[r2SCAN+rVV10] BiSe4Sr3 [I4/mmm]: average QTAIM atomic volume of Sr = 19.5 Å³, average QTAIM atomic volume of Bi = 29.3 Å³, average QTAIM atomic volume of Se = 38.1 Å³
[DFT (r2SCAN)] B10RhTh2 [Pbam]: average QTAIM atomic volume of Th = 19.5 Å³, average QTAIM atomic volume of Rh = 15.5 Å³, average QTAIM atomic volume of B = 8.3 Å³
[DFT (r2SCAN)] Bi3Mo2O12Sc [C2/c]: average QTAIM atomic volume of Bi = 17.7 Å³, average QTAIM atomic volume of Sc = 8.9 Å³, average QTAIM atomic volume of Mo = 10.1 Å³, average QTAIM atomic volume of O = 14.3 Å³
[DFT (r2SCAN)] CuGa3Pt2 [R-3c]: average QTAIM atomic volume of Pt = 22.0 Å³, average QTAIM atomic volume of Cu = 13.9 Å³, average QTAIM atomic volume of Ga = 13.8 Å³